Simulation summary

ordered AlP<sub>0.5</sub>Sb<sub>0.5</sub> in R3m ((0001)-plane biaxial strain: +1.2%) was studied in PBEsol on HSE06 bands + spin-orbit coupling (remark: doubtful), where its electron mobility perpendicular to the strained plane at 300 K equals 1213 cm² V⁻¹ s⁻¹, its isotropically averaged hole mobility (T = 300 K) equals 595.7 cm² V⁻¹ s⁻¹, its 300 K average hole mobility in the plane of the applied strain equals 829.9 cm² V⁻¹ s⁻¹ and its hole mobility perpendicular to the strained plane at 300 K equals 127.3 cm² V⁻¹ s⁻¹. germanium carbide (GeC) in R-3m ((10-10)-plane biaxial strain: +1.5%) was studied in PBEsol on HSE06 bands + spin-orbit coupling, where its electron mobility perpendicular to the strained plane at 300 K equals 370.8 cm² V⁻¹ s⁻¹. GeS in P3m1 (+1% biaxial strain in the (0001) plane) was studied in PBEsol on HSE06 bands + spin-orbit coupling (remark: doubtful), where its electron mobility perpendicular to the strained plane at 300 K equals 66.76 cm² V⁻¹ s⁻¹.